Simulation summary

With WC, we obtain for MnCoNi$_{2}$B$_{2}$ in Fmm2, #42 a computed VBM–CBM gap of 0.00 eV.